Within v2-sregTM, a (100)-oriented CaAuIn surface (Pnma) (3.6 Å film) is found to have a vacuum work function of 2.95 eV.

Within DFT-PBEsol, a (110)-oriented Y3AgZn2 surface (P4/mmm) (7.5 Å film) is found to have a vacuum work function of 3.53 eV.

The (110) surface of Mg2Pd3Zn (P4/mmm) (6.3 Å film) was studied in WC, where its vacuum work function equals 4.21 eV.

Within DFT-HSE06, the (100) surface of NbW8 (I4/mmm) (19.0 Å film) is found to have a vacuum work function of 4.34 eV.

Within SOGGA, a (100)-oriented La3Co surface (Pnma) (10.4 Å film) is found to have a vacuum work function of 2.96 eV.

a (100)-oriented YPd2Ge2 surface (I4/mmm) (8.4 Å film) was studied in optB88-vdW, where its vacuum work function equals 4.20 eV.

Within r²SCAN+D3(BJ)-ATM, a (110)-oriented BaPtZn3 surface (Cmc21) (8.1 Å film) is found to have a vacuum work function of 2.37 eV.

Within BEEF-vdW, a (110)-oriented CeAl surface (Cmcm) (8.6 Å film) is found to have a vacuum work function of 3.18 eV.

Within HISS, a (0001) thin film of Sc2Ni6Si (about 11 Å thick (on the ordered crystal's own axes)) is found to have a vacuum work function of 4.34 eV.

Within DFT-r2SCAN, the (110) surface of Mn4CoAl5 (P4/mmm) (3.9 Å film) is found to have a vacuum work function of 4.47 eV.

a (100)-oriented Cu7GaSi2 surface (I4/mmm) (5.9 Å film) was studied in DFT-r2SCAN, where its vacuum work function equals 4.61 eV.

a (10-11)-oriented HfTi6Sn4 surface (R-3m) (14.3 Å film) was studied in DFT-r2SCAN, where its vacuum work function equals 3.82 eV.

a (010)-oriented LiAuP2 surface (C2/m) (11.3 Å film) was studied in TM, where its vacuum work function equals 4.82 eV.

a (100)-oriented ZrPd2Cu surface (I4/mmm) (7.9 Å film) was studied in BEEF-vdW, where its vacuum work function equals 4.34 eV.

a (110)-oriented BaAu2Si surface (I41/amd) (5.6 Å film) was studied in MS-B86bl, where its vacuum work function equals 3.54 eV.

a (001)-oriented Ba2NiN2 surface (I4/mmm) (18.9 Å film) was studied in DFT-PBEsol, where its vacuum work function equals 1.47 eV.